Relaxed structures from a DFT study of these cases:
- the etch step (*Si)2SiF2 + Cl(g) → (*Si)SiClF2 + *Si• (Cl• breaking the Si-Si back bond; once the site has reacted with 1 F2) on Si(100)-(2×1), with one F on each dimer atom
- the etch step Cl(g) → Cl (on its neighbour Si), with none of the surface's bonds parted (the first reaction of Cl• near the Si-Si back bond of (*Si)2SiF2; once the site has reacted with 1 F2) on Si(100)-(2×1), with one F on each dimer atom

They can include metastable forms and reference structures, such as a clean host or a free molecule. Learned potentials proposed many of the starting structures, and made any amorphous part.

A slab (ClF10H16Si56), relaxed in r2SCAN+rVV10 with the first 32 atoms held:
83
Lattice="10.8715 0 0 0 10.8715 0 0 0 25" pbc="T T F"
H 0.806 0.806 6.004
H 6.24 0.804 6
H 1.912 1.912 6.004
H 7.35 1.914 6
H 3.523 3.523 6.004
H 8.957 3.522 6
H 4.63 4.63 6.004
H 10.068 4.632 6
H 0.804 6.24 6
H 6.241 6.241 6.004
H 1.914 7.35 6
H 7.348 7.348 6.004
H 3.522 8.957 6
H 8.959 8.959 6.004
H 4.632 10.068 6
H 10.066 10.066 6.004
Si 0 0 6.927
Si 5.436 0 6.927
Si 2.718 2.718 6.927
Si 8.154 2.718 6.927
Si 0 5.436 6.927
Si 5.436 5.436 6.927
Si 2.718 8.154 6.927
Si 8.154 8.154 6.927
Si 4.077 1.359 8.286
Si 9.513 1.359 8.286
Si 1.359 4.077 8.286
Si 6.795 4.077 8.286
Si 4.077 6.795 8.286
Si 9.513 6.795 8.286
Si 1.359 9.513 8.286
Si 6.795 9.513 8.286
Si 8.133 0.026 9.644
Si 5.457 2.703 9.649
Si 10.861 2.732 9.639
Si 8.16 5.421 9.644
Si 0.021 8.133 9.649
Si 5.422 8.152 9.635
Si 2.729 10.865 9.642
Si 2.7 5.454 9.65
Si 4.088 4.086 10.947
Si 9.513 9.518 10.926
Si 1.369 1.377 10.956
Si 9.517 4.079 11.037
Si 6.772 6.773 10.959
Si 4.071 9.497 11.02
Si 6.801 1.373 11.076
Si 1.358 6.792 11.08
Si 8.149 8.14 12.248
Si 0 0.004 12.263
Si 2.737 2.751 12.292
Si 5.424 5.411 12.334
Si 2.735 8.165 12.448
Si 5.431 10.833 12.406
Si 8.19 2.739 12.464
Si 10.834 5.426 12.461
Si 3.993 1.327 13.669
Si 9.583 1.31 13.742
Si 1.387 4.025 13.742
Si 9.41 6.839 13.709
Si 1.278 9.537 13.714
Si 6.881 9.484 13.7
Si 6.799 4.148 13.766
Si 4.171 6.802 13.759
Si 2.197 0.461 14.944
Si 10.321 8.631 14.927
Si 8.676 10.368 14.926
Si 0.51 2.205 14.964
Si 5.522 2.538 14.97
Si 2.6 5.589 15.02
Si 5.947 7.783 14.997
Si 7.276 5.801 15.43
F 1.5 6.679 15.434
F 6.623 1.487 15.464
F 4.796 3.02 16.286
F 2.63 0.072 16.431
F 3.132 5.015 16.39
F 5.42 8.335 16.404
F 0.127 2.586 16.47
F 6.155 5.327 16.504
F 10.657 8.39 16.469
F 8.364 10.644 16.469
Cl 8.954 5.556 16.622

A slab (ClF10H16Si56, net moment 1 μB), relaxed in r2SCAN+rVV10 with the first 32 atoms held:
83
Lattice="10.8715 0 0 0 10.8715 0 0 0 25" pbc="T T F"
H 0.806 0.806 6.004
H 6.24 0.804 6
H 1.912 1.912 6.004
H 7.35 1.914 6
H 3.523 3.523 6.004
H 8.957 3.522 6
H 4.63 4.63 6.004
H 10.068 4.632 6
H 0.804 6.24 6
H 6.241 6.241 6.004
H 1.914 7.35 6
H 7.348 7.348 6.004
H 3.522 8.957 6
H 8.959 8.959 6.004
H 4.632 10.068 6
H 10.066 10.066 6.004
Si 0 0 6.927
Si 5.436 0 6.927
Si 2.718 2.718 6.927
Si 8.154 2.718 6.927
Si 0 5.436 6.927
Si 5.436 5.436 6.927
Si 2.718 8.154 6.927
Si 8.154 8.154 6.927
Si 4.077 1.359 8.286
Si 9.513 1.359 8.286
Si 1.359 4.077 8.286
Si 6.795 4.077 8.286
Si 4.077 6.795 8.286
Si 9.513 6.795 8.286
Si 1.359 9.513 8.286
Si 6.795 9.513 8.286
Si 8.132 0.033 9.647
Si 10.857 2.732 9.641
Si 8.159 5.419 9.643
Si 2.706 5.454 9.642
Si 0.017 8.136 9.646
Si 5.424 8.148 9.635
Si 2.73 10.865 9.639
Si 5.459 2.7 9.651
Si 4.087 4.084 10.943
Si 9.505 9.518 10.929
Si 1.366 1.373 10.954
Si 9.507 4.075 11.042
Si 6.768 6.761 10.963
Si 4.077 9.498 11.014
Si 6.802 1.379 11.092
Si 1.366 6.793 11.06
Si 8.145 8.132 12.244
Si 10.866 0.007 12.265
Si 2.743 2.739 12.283
Si 5.411 5.408 12.34
Si 10.867 5.414 12.424
Si 2.723 8.179 12.428
Si 5.436 10.82 12.407
Si 8.179 2.756 12.491
Si 9.505 6.881 13.647
Si 3.993 1.315 13.665
Si 9.573 1.306 13.747
Si 1.387 4.007 13.726
Si 4.134 6.805 13.738
Si 6.88 9.458 13.707
Si 1.287 9.553 13.718
Si 6.753 4.146 13.81
Si 2.205 0.465 14.938
Si 10.356 8.647 14.923
Si 8.676 10.355 14.926
Si 0.507 2.199 14.958
Si 5.503 2.506 14.973
Si 2.588 5.571 15.004
Si 5.883 7.782 15
F 6.627 1.46 15.439
Si 7.099 5.764 15.527
F 1.484 6.639 15.461
F 4.789 2.946 16.311
F 2.635 0.078 16.428
F 3.16 4.982 16.351
F 5.336 8.369 16.388
F 0.131 2.599 16.461
F 10.67 8.384 16.467
F 8.366 10.625 16.471
F 6.05 5.288 16.646
Cl 8.876 5.682 16.57

A slab (ClF10H16Si56, net moment 1 μB), relaxed in r2SCAN+rVV10 with the first 32 atoms held:
83
Lattice="10.8715 0 0 0 10.8715 0 0 0 25" pbc="T T F"
H 0.806 0.806 6.004
H 6.24 0.804 6
H 1.912 1.912 6.004
H 7.35 1.914 6
H 3.523 3.523 6.004
H 8.957 3.522 6
H 4.63 4.63 6.004
H 10.068 4.632 6
H 0.804 6.24 6
H 6.241 6.241 6.004
H 1.914 7.35 6
H 7.348 7.348 6.004
H 3.522 8.957 6
H 8.959 8.959 6.004
H 4.632 10.068 6
H 10.066 10.066 6.004
Si 0 0 6.927
Si 5.436 0 6.927
Si 2.718 2.718 6.927
Si 8.154 2.718 6.927
Si 0 5.436 6.927
Si 5.436 5.436 6.927
Si 2.718 8.154 6.927
Si 8.154 8.154 6.927
Si 4.077 1.359 8.286
Si 9.513 1.359 8.286
Si 1.359 4.077 8.286
Si 6.795 4.077 8.286
Si 4.077 6.795 8.286
Si 9.513 6.795 8.286
Si 1.359 9.513 8.286
Si 6.795 9.513 8.286
Si 2.728 0.004 9.638
Si 5.459 2.695 9.636
Si 10.863 2.74 9.648
Si 8.174 5.414 9.638
Si 2.678 5.462 9.644
Si 0.012 8.134 9.64
Si 5.432 8.158 9.642
Si 8.132 0.016 9.651
Si 4.065 4.071 10.904
Si 1.378 1.391 10.966
Si 6.807 6.764 10.962
Si 4.076 9.514 11.014
Si 9.525 9.508 10.952
Si 6.805 1.373 11.072
Si 9.512 4.083 11.059
Si 1.319 6.789 11.078
Si 0.007 0.022 12.265
Si 2.745 2.77 12.307
Si 5.409 5.39 12.252
Si 8.131 8.169 12.271
Si 2.702 8.182 12.388
Si 5.431 10.854 12.404
Si 8.18 2.735 12.463
Si 10.82 5.433 12.493
Si 4.138 6.789 13.617
Si 4.006 1.351 13.696
Si 6.736 4.138 13.719
Si 1.282 9.54 13.696
Si 6.858 9.492 13.725
Si 9.582 1.313 13.75
Si 1.389 4.032 13.774
Si 9.632 6.526 14.302
Si 2.218 0.437 14.921
Si 5.84 7.746 14.889
Si 8.677 10.359 14.934
Si 0.537 2.174 14.969
Si 5.539 2.563 14.982
Si 2.642 5.634 14.98
Si 7.438 5.981 15.01
Si 10.383 8.671 14.985
F 6.65 1.501 15.437
F 1.753 6.888 15.435
Cl 10.292 5.266 15.925
F 4.936 3.121 16.331
F 3.23 5.051 16.325
F 2.649 0.042 16.409
F 5.358 8.156 16.357
F 0.206 2.434 16.511
F 10.785 8.597 16.534
F 8.364 10.643 16.474
F 7.43 5.593 16.564

A slab (ClF10H16Si56, net moment 1 μB), relaxed in r2SCAN+rVV10 with the first 32 atoms held:
83
Lattice="10.8715 0 0 0 10.8715 0 0 0 25" pbc="T T F"
H 0.806 0.806 6.004
H 6.24 0.804 6
H 1.912 1.912 6.004
H 7.35 1.914 6
H 3.523 3.523 6.004
H 8.957 3.522 6
H 4.63 4.63 6.004
H 10.068 4.632 6
H 0.804 6.24 6
H 6.241 6.241 6.004
H 1.914 7.35 6
H 7.348 7.348 6.004
H 3.522 8.957 6
H 8.959 8.959 6.004
H 4.632 10.068 6
H 10.066 10.066 6.004
Si 0 0 6.927
Si 5.436 0 6.927
Si 2.718 2.718 6.927
Si 8.154 2.718 6.927
Si 0 5.436 6.927
Si 5.436 5.436 6.927
Si 2.718 8.154 6.927
Si 8.154 8.154 6.927
Si 4.077 1.359 8.286
Si 9.513 1.359 8.286
Si 1.359 4.077 8.286
Si 6.795 4.077 8.286
Si 4.077 6.795 8.286
Si 9.513 6.795 8.286
Si 1.359 9.513 8.286
Si 6.795 9.513 8.286
Si 2.731 0.005 9.647
Si 8.139 0.022 9.638
Si 10.866 2.73 9.643
Si 2.702 5.446 9.637
Si 8.169 5.418 9.642
Si 0.019 8.128 9.639
Si 5.425 8.155 9.636
Si 5.449 2.696 9.657
Si 9.511 9.507 10.923
Si 1.367 1.388 10.986
Si 4.039 4.062 10.963
Si 9.527 4.078 11.043
Si 6.782 6.772 10.954
Si 4.079 9.515 11.02
Si 6.822 1.377 11.071
Si 1.36 6.773 11.052
Si 5.428 5.378 12.283
Si 8.144 8.157 12.25
Si 0.01 10.849 12.257
Si 2.675 2.772 12.374
Si 10.858 5.429 12.45
Si 2.735 8.148 12.393
Si 5.445 10.862 12.398
Si 8.207 2.738 12.467
Si 9.608 1.289 13.731
Si 4.026 1.37 13.692
Si 4.163 6.772 13.662
Si 9.432 6.847 13.726
Si 1.304 9.495 13.691
Si 6.86 9.491 13.709
Si 6.791 4.143 13.751
Si 1.154 4.135 14.105
Si 2.328 0.33 14.913
Si 5.918 7.709 14.909
Si 10.358 8.641 14.922
Si 8.684 10.356 14.924
Si 0.59 1.956 15.04
Si 5.563 2.572 14.995
Si 7.616 5.999 14.958
Si 2.652 5.677 15.074
F 6.646 1.496 15.474
F 1.743 6.914 15.529
Cl 10.503 4.639 15.694
F 4.925 3.139 16.325
F 3.299 5.137 16.412
F 5.467 8.102 16.392
F 2.791 10.76 16.378
F 7.876 5.69 16.505
F 10.632 8.354 16.469
F 8.381 10.637 16.465
F 0.255 1.951 16.601

A slab (ClF10H16Si56), relaxed in r2SCAN+rVV10 with the first 32 atoms held:
83
Lattice="10.8715 0 0 0 10.8715 0 0 0 25" pbc="T T F"
H 0.806 0.806 6.004
H 6.24 0.804 6
H 1.912 1.912 6.004
H 7.35 1.914 6
H 3.523 3.523 6.004
H 8.957 3.522 6
H 4.63 4.63 6.004
H 10.068 4.632 6
H 0.804 6.24 6
H 6.241 6.241 6.004
H 1.914 7.35 6
H 7.348 7.348 6.004
H 3.522 8.957 6
H 8.959 8.959 6.004
H 4.632 10.068 6
H 10.066 10.066 6.004
Si 0 0 6.927
Si 5.436 0 6.927
Si 2.718 2.718 6.927
Si 8.154 2.718 6.927
Si 0 5.436 6.927
Si 5.436 5.436 6.927
Si 2.718 8.154 6.927
Si 8.154 8.154 6.927
Si 4.077 1.359 8.286
Si 9.513 1.359 8.286
Si 1.359 4.077 8.286
Si 6.795 4.077 8.286
Si 4.077 6.795 8.286
Si 9.513 6.795 8.286
Si 1.359 9.513 8.286
Si 6.795 9.513 8.286
Si 8.141 0.011 9.649
Si 5.46 2.694 9.648
Si 10.867 2.734 9.637
Si 8.159 5.423 9.643
Si 2.69 5.46 9.648
Si 5.427 8.163 9.638
Si 2.734 10.866 9.643
Si 0.012 8.136 9.651
Si 4.081 4.08 10.925
Si 1.379 1.382 10.953
Si 9.508 4.069 11.027
Si 6.785 6.79 10.959
Si 4.086 9.515 11.031
Si 9.507 9.504 10.956
Si 6.797 1.351 11.07
Si 1.34 6.789 11.08
Si 0.005 0.018 12.257
Si 2.755 2.747 12.297
Si 5.425 5.415 12.292
Si 8.146 8.136 12.302
Si 8.17 2.737 12.446
Si 2.73 8.174 12.422
Si 10.825 5.409 12.459
Si 5.439 10.843 12.452
Si 9.551 1.292 13.732
Si 4.044 1.396 13.723
Si 1.358 3.987 13.725
Si 6.825 4.201 13.702
Si 4.117 6.755 13.705
Si 1.327 9.582 13.692
Si 9.443 6.827 13.77
Si 6.838 9.44 13.767
Si 2.222 0.495 14.95
Si 10.402 8.692 14.925
Si 8.667 10.348 14.948
Si 0.479 2.182 14.959
Si 5.627 2.647 14.984
Si 2.566 5.547 14.987
Si 5.821 7.692 15.006
F 1.478 6.631 15.439
F 6.694 1.551 15.453
Si 7.797 6.377 15.453
F 4.994 3.194 16.323
F 3.156 4.986 16.34
F 2.622 0.088 16.442
F 5.244 8.217 16.404
F 10.823 8.48 16.448
F 0.107 2.59 16.46
F 8.262 7.535 16.507
F 8.401 10.674 16.487
Cl 8.017 4.738 16.699

A slab (ClF10H16Si56, net moment 1 μB), relaxed in r2SCAN+rVV10 with the first 32 atoms held:
83
Lattice="10.8715 0 0 0 10.8715 0 0 0 25" pbc="T T F"
H 0.806 0.806 6.004
H 6.24 0.804 6
H 1.912 1.912 6.004
H 7.35 1.914 6
H 3.523 3.523 6.004
H 8.957 3.522 6
H 4.63 4.63 6.004
H 10.068 4.632 6
H 0.804 6.24 6
H 6.241 6.241 6.004
H 1.914 7.35 6
H 7.348 7.348 6.004
H 3.522 8.957 6
H 8.959 8.959 6.004
H 4.632 10.068 6
H 10.066 10.066 6.004
Si 0 0 6.927
Si 5.436 0 6.927
Si 2.718 2.718 6.927
Si 8.154 2.718 6.927
Si 0 5.436 6.927
Si 5.436 5.436 6.927
Si 2.718 8.154 6.927
Si 8.154 8.154 6.927
Si 4.077 1.359 8.286
Si 9.513 1.359 8.286
Si 1.359 4.077 8.286
Si 6.795 4.077 8.286
Si 4.077 6.795 8.286
Si 9.513 6.795 8.286
Si 1.359 9.513 8.286
Si 6.795 9.513 8.286
Si 8.141 0.006 9.643
Si 5.458 2.697 9.644
Si 10.869 2.737 9.636
Si 8.16 5.424 9.641
Si 2.685 5.462 9.65
Si 5.428 8.16 9.638
Si 2.734 10.865 9.64
Si 0.013 8.135 9.651
Si 4.079 4.083 10.925
Si 1.381 1.385 10.951
Si 9.515 4.078 11.027
Si 6.793 6.794 10.962
Si 4.084 9.51 11.028
Si 9.509 9.505 10.955
Si 6.793 1.342 11.057
Si 1.335 6.789 11.09
Si 0.012 0.019 12.25
Si 2.752 2.752 12.297
Si 5.42 5.427 12.285
Si 8.148 8.145 12.305
Si 8.189 2.707 12.405
Si 2.731 8.174 12.422
Si 5.431 10.844 12.439
Si 10.815 5.417 12.475
Si 6.77 4.098 13.63
Si 9.563 1.297 13.723
Si 4.025 1.381 13.719
Si 1.363 3.997 13.729
Si 4.126 6.761 13.713
Si 1.33 9.589 13.691
Si 9.447 6.86 13.794
Si 6.843 9.465 13.758
Si 2.217 0.492 14.944
Si 10.417 8.709 14.917
Si 8.678 10.363 14.94
Si 0.484 2.189 14.953
Si 5.592 2.603 14.976
Si 2.571 5.556 14.993
Si 5.822 7.733 15.004
F 1.482 6.643 15.436
F 6.667 1.528 15.474
Si 7.828 6.492 15.502
F 4.976 3.204 16.301
F 2.618 0.09 16.439
F 3.151 5.002 16.354
F 5.231 8.259 16.397
F 10.833 8.502 16.445
F 0.1 2.593 16.454
F 8.413 10.688 16.48
Cl 7.942 4.736 16.585
F 8.281 7.57 16.618

A slab (ClF10H16Si56, net moment 1 μB), relaxed in r2SCAN+rVV10 with the first 32 atoms held:
83
Lattice="10.8715 0 0 0 10.8715 0 0 0 25" pbc="T T F"
H 0.806 0.806 6.004
H 6.24 0.804 6
H 1.912 1.912 6.004
H 7.35 1.914 6
H 3.523 3.523 6.004
H 8.957 3.522 6
H 4.63 4.63 6.004
H 10.068 4.632 6
H 0.804 6.24 6
H 6.241 6.241 6.004
H 1.914 7.35 6
H 7.348 7.348 6.004
H 3.522 8.957 6
H 8.959 8.959 6.004
H 4.632 10.068 6
H 10.066 10.066 6.004
Si 0 0 6.927
Si 5.436 0 6.927
Si 2.718 2.718 6.927
Si 8.154 2.718 6.927
Si 0 5.436 6.927
Si 5.436 5.436 6.927
Si 2.718 8.154 6.927
Si 8.154 8.154 6.927
Si 4.077 1.359 8.286
Si 9.513 1.359 8.286
Si 1.359 4.077 8.286
Si 6.795 4.077 8.286
Si 4.077 6.795 8.286
Si 9.513 6.795 8.286
Si 1.359 9.513 8.286
Si 6.795 9.513 8.286
Si 8.138 0.019 9.643
Si 5.462 2.702 9.642
Si 10.864 2.731 9.637
Si 2.699 5.463 9.644
Si 0.028 8.136 9.645
Si 5.419 8.156 9.646
Si 2.736 10.851 9.633
Si 8.14 5.43 9.653
Si 1.368 1.349 10.935
Si 4.076 4.079 10.926
Si 9.519 9.512 10.93
Si 9.518 4.087 11.024
Si 6.736 6.769 10.997
Si 4.08 9.51 11.039
Si 6.802 1.365 11.065
Si 1.383 6.815 11.077
Si 2.75 2.714 12.25
Si 8.151 8.148 12.244
Si 0.004 0.004 12.274
Si 8.186 2.735 12.428
Si -0.001 5.442 12.413
Si 5.351 5.394 12.37
Si 5.433 10.854 12.426
Si 2.737 8.198 12.478
Si 1.356 3.96 13.609
Si 9.579 1.33 13.729
Si 4.018 1.377 13.703
Si 6.792 4.131 13.728
Si 9.484 6.86 13.692
Si 6.89 9.496 13.699
Si 4.132 6.828 13.829
Si 1.309 9.59 13.763
Si 0.506 2.252 14.937
Si 7.713 5.942 14.915
Si 6.055 7.696 14.928
Si 10.348 8.669 14.915
Si 8.678 10.39 14.922
Si 2.207 0.541 14.956
Si 5.532 2.616 14.991
F 1.236 6.213 15.387
F 6.572 1.543 15.565
Si 2.787 6.414 15.715
F 4.858 3.279 16.26
F 0.108 2.678 16.426
F 8.093 5.557 16.422
F 2.612 0.248 16.477
F 5.834 8.061 16.473
F 10.606 8.316 16.455
F 8.373 10.666 16.466
F 3.183 5.212 16.645
Cl 2.852 8.128 16.791

A slab (ClF10H16Si56, net moment 1 μB), relaxed in r2SCAN+rVV10 with the first 32 atoms held:
83
Lattice="10.8715 0 0 0 10.8715 0 0 0 25" pbc="T T F"
H 0.806 0.806 6.004
H 6.24 0.804 6
H 1.912 1.912 6.004
H 7.35 1.914 6
H 3.523 3.523 6.004
H 8.957 3.522 6
H 4.63 4.63 6.004
H 10.068 4.632 6
H 0.804 6.24 6
H 6.241 6.241 6.004
H 1.914 7.35 6
H 7.348 7.348 6.004
H 3.522 8.957 6
H 8.959 8.959 6.004
H 4.632 10.068 6
H 10.066 10.066 6.004
Si 0 0 6.927
Si 5.436 0 6.927
Si 2.718 2.718 6.927
Si 8.154 2.718 6.927
Si 0 5.436 6.927
Si 5.436 5.436 6.927
Si 2.718 8.154 6.927
Si 8.154 8.154 6.927
Si 4.077 1.359 8.286
Si 9.513 1.359 8.286
Si 1.359 4.077 8.286
Si 6.795 4.077 8.286
Si 4.077 6.795 8.286
Si 9.513 6.795 8.286
Si 1.359 9.513 8.286
Si 6.795 9.513 8.286
Si 8.138 0.02 9.641
Si 5.46 2.706 9.64
Si 10.858 2.737 9.641
Si 2.7 5.46 9.646
Si 0.03 8.133 9.64
Si 5.421 8.155 9.647
Si 2.735 10.85 9.633
Si 8.142 5.429 9.656
Si 1.366 1.354 10.929
Si 4.079 4.078 10.931
Si 9.523 9.51 10.919
Si 9.514 4.092 11.041
Si 6.743 6.77 11
Si 4.076 9.502 11.038
Si 6.805 1.375 11.06
Si 1.374 6.807 11.076
Si 2.746 2.711 12.248
Si 8.174 8.143 12.244
Si 0.002 0.004 12.259
Si 8.178 2.74 12.444
Si -0.001 5.442 12.438
Si 5.363 5.39 12.373
Si 5.439 10.857 12.404
Si 2.728 8.181 12.472
Si 1.371 3.964 13.625
Si 9.587 1.331 13.722
Si 4.021 1.358 13.685
Si 9.483 6.861 13.73
Si 6.905 9.51 13.664
Si 1.303 9.584 13.739
Si 6.786 4.136 13.758
Si 4.123 6.814 13.816
Si 2.218 0.509 14.943
Si 0.523 2.231 14.927
Si 7.679 5.974 14.945
Si 6.027 7.749 14.896
Si 10.359 8.688 14.93
Si 8.67 10.406 14.915
Si 5.356 2.754 14.997
F 4.378 3.643 15.895
Si 3.101 6.566 15.926
F 6.228 1.858 15.981
F 2.781 8.097 16.214
Cl 1.356 5.591 16.332
F 0.113 2.638 16.421
F 5.707 8.225 16.394
F 8.292 10.737 16.432
F 2.626 0.166 16.45
F 8.057 5.602 16.455
F 10.682 8.358 16.463
F 4.137 6.078 17.004

A slab (ClF10H16Si56, net moment 1 μB), relaxed in r2SCAN+rVV10 with the first 32 atoms held:
83
Lattice="10.8715 0 0 0 10.8715 0 0 0 25" pbc="T T F"
H 0.806 0.806 6.004
H 6.24 0.804 6
H 1.912 1.912 6.004
H 7.35 1.914 6
H 3.523 3.523 6.004
H 8.958 3.522 6
H 4.63 4.63 6.004
H 10.068 4.632 6
H 0.804 6.24 6
H 6.241 6.241 6.004
H 7.348 7.348 6.004
H 1.914 7.35 6
H 3.522 8.958 6
H 8.959 8.959 6.004
H 4.632 10.068 6
H 10.066 10.066 6.004
Si 0 0 6.927
Si 5.436 0 6.927
Si 2.718 2.718 6.927
Si 8.154 2.718 6.927
Si 0 5.436 6.927
Si 5.436 5.436 6.927
Si 2.718 8.154 6.927
Si 8.154 8.154 6.927
Si 4.077 1.359 8.286
Si 9.513 1.359 8.286
Si 1.359 4.077 8.286
Si 6.795 4.077 8.286
Si 4.077 6.795 8.286
Si 9.513 6.795 8.286
Si 1.359 9.513 8.286
Si 6.795 9.513 8.286
Si 8.135 0.016 9.643
Si 5.452 2.692 9.642
Si 10.869 2.735 9.646
Si 8.175 5.418 9.632
Si 2.691 5.454 9.644
Si 0.018 8.126 9.645
Si 5.422 8.161 9.638
Si 2.725 0.014 9.653
Si 4.076 4.079 10.927
Si 6.805 6.786 10.935
Si 9.513 9.507 10.93
Si 1.385 1.418 10.997
Si 9.516 4.074 11.04
Si 4.066 9.506 11.024
Si 6.789 1.352 11.065
Si 1.34 6.771 11.078
Si 0.006 0.003 12.244
Si 5.44 5.407 12.252
Si 8.149 8.15 12.273
Si 8.17 2.721 12.426
Si 2.76 2.804 12.37
Si 2.713 8.154 12.414
Si 5.418 10.838 12.427
Si 10.828 5.417 12.479
Si 4.188 6.792 13.615
Si 9.529 1.264 13.699
Si 4.022 1.361 13.726
Si 6.776 4.135 13.704
Si 6.823 9.445 13.729
Si 1.292 9.54 13.691
Si 1.326 4.023 13.831
Si 9.434 6.845 13.763
Si 2.21 0.44 14.914
Si 0.458 2.099 14.928
Si 5.899 7.646 14.936
Si 10.354 8.677 14.915
Si 8.633 10.347 14.921
Si 5.535 2.621 14.991
Si 7.612 5.947 14.956
F 1.919 6.927 15.374
F 6.609 1.583 15.567
Si 1.745 5.376 15.711
F 4.868 3.294 16.259
F 2.597 0.06 16.42
F 5.478 8.046 16.426
F 0.09 2.316 16.473
F 7.911 5.54 16.476
F 10.703 8.42 16.456
F 8.356 10.653 16.465
F 2.96 5.002 16.633
Cl 0.041 5.294 16.803

A slab (ClF10H16Si56, net moment 1 μB), relaxed in r2SCAN+rVV10 with the first 32 atoms held:
83
Lattice="10.8715 0 0 0 10.8715 0 0 0 25" pbc="T T F"
H 0.806 0.806 6.004
H 6.24 0.804 6
H 1.912 1.912 6.004
H 7.35 1.914 6
H 3.523 3.523 6.004
H 8.957 3.522 6
H 4.63 4.63 6.004
H 10.068 4.632 6
H 0.804 6.24 6
H 6.241 6.241 6.004
H 1.914 7.35 6
H 7.348 7.348 6.004
H 3.522 8.957 6
H 8.959 8.959 6.004
H 4.632 10.068 6
H 10.066 10.066 6.004
Si 0 0 6.927
Si 5.436 0 6.927
Si 2.718 2.718 6.927
Si 8.154 2.718 6.927
Si 0 5.436 6.927
Si 5.436 5.436 6.927
Si 2.718 8.154 6.927
Si 8.154 8.154 6.927
Si 4.077 1.359 8.286
Si 9.513 1.359 8.286
Si 1.359 4.077 8.286
Si 6.795 4.077 8.286
Si 4.077 6.795 8.286
Si 9.513 6.795 8.286
Si 1.359 9.513 8.286
Si 6.795 9.513 8.286
Si 8.135 0.016 9.643
Si 5.452 2.692 9.642
Si 10.868 2.736 9.646
Si 8.175 5.417 9.633
Si 2.692 5.454 9.644
Si 0.018 8.125 9.645
Si 5.422 8.16 9.637
Si 2.724 0.014 9.653
Si 4.076 4.079 10.927
Si 6.805 6.785 10.935
Si 9.513 9.507 10.929
Si 1.385 1.418 10.996
Si 9.515 4.073 11.041
Si 4.066 9.507 11.023
Si 6.789 1.352 11.066
Si 1.34 6.77 11.078
Si 0.005 0.004 12.243
Si 5.44 5.405 12.253
Si 8.149 8.15 12.272
Si 8.169 2.721 12.427
Si 2.759 2.804 12.37
Si 2.713 8.156 12.413
Si 5.418 10.837 12.426
Si 10.829 5.416 12.479
Si 4.192 6.797 13.611
Si 9.529 1.264 13.698
Si 4.021 1.359 13.725
Si 6.774 4.134 13.707
Si 6.823 9.444 13.729
Si 1.291 9.541 13.691
Si 1.327 4.022 13.833
Si 9.434 6.845 13.76
Si 2.21 0.439 14.915
Si 0.457 2.098 14.93
Si 5.903 7.645 14.938
Si 10.353 8.676 14.914
Si 8.633 10.347 14.921
Si 5.533 2.618 14.993
Si 7.615 5.945 14.957
F 1.9 6.933 15.35
F 6.608 1.58 15.566
Si 1.755 5.383 15.706
F 4.863 3.284 16.262
F 2.598 0.058 16.42
F 5.48 8.046 16.428
F 0.086 2.313 16.473
F 7.924 5.54 16.475
F 10.701 8.417 16.455
F 8.357 10.652 16.465
F 2.995 5.041 16.609
Cl 0.074 5.288 16.829

A slab (ClF10H16Si56, net moment 1 μB), relaxed in r2SCAN+rVV10 with the first 32 atoms held:
83
Lattice="10.8715 0 0 0 10.8715 0 0 0 25" pbc="T T F"
H 0.806 0.806 6.004
H 6.24 0.804 6
H 1.912 1.912 6.004
H 7.35 1.914 6
H 3.523 3.523 6.004
H 8.957 3.522 6
H 4.63 4.63 6.004
H 10.068 4.632 6
H 0.804 6.24 6
H 6.241 6.241 6.004
H 1.914 7.35 6
H 7.348 7.348 6.004
H 3.522 8.957 6
H 8.959 8.959 6.004
H 4.632 10.068 6
H 10.066 10.066 6.004
Si 0 0 6.927
Si 5.436 0 6.927
Si 2.718 2.718 6.927
Si 8.154 2.718 6.927
Si 0 5.436 6.927
Si 5.436 5.436 6.927
Si 2.718 8.154 6.927
Si 8.154 8.154 6.927
Si 4.077 1.359 8.286
Si 9.513 1.359 8.286
Si 1.359 4.077 8.286
Si 6.795 4.077 8.286
Si 4.077 6.795 8.286
Si 9.513 6.795 8.286
Si 1.359 9.513 8.286
Si 6.795 9.513 8.286
Si 8.134 0.016 9.641
Si -0.001 2.732 9.647
Si 5.448 2.693 9.639
Si 8.175 5.418 9.633
Si 2.694 5.454 9.646
Si 0.021 8.124 9.639
Si 5.417 8.167 9.641
Si 2.725 0.012 9.656
Si 4.077 4.076 10.931
Si 6.8 6.789 10.929
Si 9.516 9.503 10.919
Si 1.384 1.411 11.001
Si 9.524 4.077 11.038
Si 4.062 9.511 11.041
Si 6.779 1.349 11.059
Si 1.347 6.78 11.076
Si 5.442 5.409 12.249
Si 0.011 10.853 12.244
Si 8.151 8.153 12.258
Si 8.169 2.714 12.404
Si 2.764 2.791 12.373
Si 2.71 8.155 12.438
Si 5.414 10.848 12.444
Si 10.844 5.426 12.471
Si 4.188 6.783 13.626
Si 9.514 1.248 13.666
Si 6.796 4.132 13.684
Si 9.441 6.851 13.738
Si 6.822 9.437 13.721
Si 1.292 9.543 13.731
Si 4.018 1.368 13.759
Si 1.34 4.03 13.814
Si 2.179 0.474 14.945
Si 0.404 2.126 14.896
Si 7.645 5.934 14.942
Si 5.922 7.629 14.927
Si 10.337 8.665 14.931
Si 8.618 10.354 14.916
Si 5.402 2.797 14.997
F 4.518 3.774 15.899
Si 1.591 5.051 15.925
F 6.302 1.922 15.976
F 0.062 5.371 16.216
Cl 2.567 6.796 16.33
F 10.801 2.448 16.394
F 7.987 5.526 16.449
F 5.518 8.04 16.421
F 8.288 10.731 16.433
F 2.552 0.096 16.455
F 10.668 8.342 16.463
F 2.081 4.014 17.002
